formula & space group & system & method & remark & result & measured \\
\hline
antimony telluride & R$\bar{3}$m, No. 166 & atomically thin sheet, 1 layer & DFT-LDA & - & ionization energy 5.13 eV & - \\
ordered W$_{0.6}$Mo$_{0.4}$Si$_{2}$ & C2/m, No. 12 & - & PET-MAD-S 1.6 (machine-learned potential) & - & enthalpy of formation -0.37 eV atom⁻¹ & - \\
BaHfAl4 & F-43m & - & WC & - & near-Fermi-level density of states (DOS, window half-width ≈ 0.4 eV) 0.604 states/eV per atom & - \\
W2MoPtTe8 & Pm & - & r2SCAN+D3(BJ) & - & cell volume per atom 25.9 Å³ per atom & - \\
HfNiSi2 & Pmn21 & (100) surface, 5.7 Å film & GGA-PBEsol & - & surface energy per unit area 1.66 J m⁻² & - \\
ordered Ge$_{0.75}$Si$_{0.25}$O$_{2}$ & P2/m, No. 10 & substitutional Al impurity at the Ge site (Al$_{Ge}$) (site 2 of 2), 16.7% Al & WC & - & calculated maximum gap around the Fermi energy 2.317 eV; calculated HOMO-LUMO gap 0.000 eV & - \\
Al$_{3}$CuPtTi & Amm2, No. 38 & - & r²SCAN & - & near-Fermi-level density of states (DOS, window half-width ≈ 0.2 eV) 0.429 states/eV per atom & - \\
Pt$_{2}$Si$_{3}$V & Pmc2$_{1}$, No. 26 & neutral antisite vanadium on the Si sublattice (9-fold site), 24-atom cell & DFT-LDA & - & mean outward relaxation of the nearest neighbours around the defect 0.002 Å; maximum atomic displacement in the host lattice 0.094 Å & - \\
zinc metatitanate & P$\bar{1}$, No. 2 & substitutional In impurity at the Zn site (In$_{Zn}$), 1 in 6 & GGA-PBEsol & - & calculated maximum gap around the Fermi energy 3.057 eV; calculated HOMO-LUMO gap 0.000 eV & undoped ZnTiO3 (R-3): band gap = 3.1 eV \\
HfMoP$_{2}$ (010) & Imm2, No. 44 & 5.1 Å film & GGA-PBE & - & mean nearest-neighbour distance 2.449 Å; distance between the top and bottom atomic planes of the slab 3.473 Å; separation of the closest pair of atoms 2.398 Å & - \\
ordered Sn$_{0.75}$Si$_{0.25}$O$_{2}$ & P2/m, No. 10 & - & MACE-MPA-0 (machine-learned potential) & - & cell volume per atom 11.4 Å³ per atom & - \\
Ru$_{2}$SSb$_{2}$Te (001) & P2$_{1}$, No. 4 & 12.0 Å film & GGA-PBEsol & doubtful: it includes the strain energy of another functional's geometry & surface energy per unit area 1.73 J m⁻² & - \\
HT-clinoenstatite magnesium metasilicate (001) & - & 7.4 Å film & DFT-LDA & - & electron affinity (EA) 3.07 eV & - \\
Li2CaSiO4 & I-42m & (100) surface, 12.6 Å film & revPBE & - & calculated direct gap E$_{g}$,dir 4.085 eV & - \\
Mn$_{3}$W & Fm$\bar{3}$m, No. 225 & - & GGA-PBEsol & - & calculated density 12.01 g/cm3; mean nearest-neighbour distance 2.502 Å; lattice parameter a 5.778 Å; average nearest-neighbor distance around W (CN = 8) 2.502 Å; average nearest-neighbor distance around Mn (CN = 8) 2.502 Å & - \\
B$_{3}$CaLiMg$_{3}$N$_{6}$ & R$\bar{3}$m, No. 166 & - & r²SCAN & - & calculated E$_{gap}$ 2.83 eV & - \\
fluorite-type CoSi2 & Fm-3m & Zn substituting for Co, 1 in 8 & AM05 & - & substitutional energy 2.42 eV & - \\
SnC & Fm-3m & (001) surface, 11.9 Å film & GGA-PBEsol & doubtful & near-Fermi-level density of states (DOS, window half-width ≈ 0.2 eV) 0.373 states/eV per atom & - \\
As$_{2}$Ga$_{4}$InP$_{3}$ & Cm, No. 8 & - & r²SCAN & - & calculated direct gap E$_{g}$,dir 1.369 eV & - \\
GeSb2Se2Te2 & R3m & - & rev-vdW-DF2 & - & enthalpy of formation -0.19 eV atom⁻¹ & - \\
aluminum & - & - & GGA-PBE & - & near-Fermi-level density of states (DOS, window half-width ≈ 0.2 eV) 0.389 states/eV per atom; average electron speed at the Fermi level 14.97 10⁵ m/s & - \\
WC & Cmcm & (001) surface, 5.9 Å film & GGA-PBEsol & - & surface energy per unit area 3.56 J m⁻² & WC (P-6m2): mean surface energy = 2.8 J/m² \\
As$_{2}$Ga$_{3}$Sb (010) & Imm2, No. 44 & 6.2 Å film & PET-OMAD-S (machine-learned potential) & - & surface energy per unit area 0.66 J m⁻² & - \\
WMo3SeTe7 & P3m1 & neutral Te vacancy (site 7 of 7), 36-atom cell & r2SCAN+rVV10 & - & mean outward relaxation of the nearest neighbours around the defect -0.233 Å; maximum atomic displacement in the host lattice 0.268 Å & - \\
Al$_{4}$As$_{3}$GaSb$_{2}$ (11$\bar{2}$0) & R3m, No. 160 & 6.2 Å film & r²SCAN & - & surface energy per unit area 0.72 J m⁻² & - \\
Fe2PtNi9 & P-3m1 & - & GGA-PBE & without LO-TO splitting & highest Γ-point phonon frequency 279 1/cm & - \\
ordered Sc$_{0.5}$In$_{0.5}$N (11$\bar{2}$0) & P3m1, No. 156 & 7.1 Å film & r2SCAN+D3(BJ)-ATM & - & calculated E$_{gap}$ 1.61 eV & - \\
Co$_{2}$Fe$_{2}$Mn & Immm, No. 71 & - & PET-OMat-S (machine-learned potential) & - & enthalpy of formation 0.06 eV atom⁻¹ & - \\
CdZr$_{3}$ (111) & Pm$\bar{3}$m, No. 221 & 10.1 Å film & LDA (VWN) & - & near-Fermi-level density of states (DOS, window half-width ≈ 0.2 eV) 1.207 states/eV per atom & - \\
AgCu$_{2}$Sn (100) & Pmn2$_{1}$, No. 31 & 4.4 Å film & GGA-PBE & doubtful & near-Fermi-level density of states (DOS, window half-width ≈ 0.2 eV) 0.391 states/eV per atom & - \\
germanium (111) & - & 16.4 Å film, hydrogen-capped & GGA-PBEsol & - & E$_{surf}$ with the bulk solid and H$_{2}$ molecules as reference states 0.291 J m⁻² & - \\
MoSeTe & P6$_{3}$mc, No. 186 & atomically thin sheet, 1 layer & rev-vdW-DF2 & doubtful & electron affinity (EA) 4.39 eV & - \\